Computed values

| Formula | Theory | Hole barrier from the film into the substrate [eV] | Electron barrier from the substrate into the film [eV] |
|---|---|---|---|
| P63/mmc SrAgP(10-10) on F-43m BP(110) | r²SCAN+rVV10 with HSE06 band edges | 1.29 | 0.281 |
| magnesium titanate (01-12)/strontium cyanamide (01-12) | r²SCAN+rVV10 with HSE06 band edges | -1.56 | -0.704 |
| Ga2AsP (112) [zincblende (110)]/aluminum antimonide (110) | r²SCAN+rVV10 with HSE06 band edges | -0.198 | 0.00796 |
| magnesium oxide (100)/xenon (100) | r²SCAN+rVV10 with HSE06 band edges | 1.92 | 1.65 |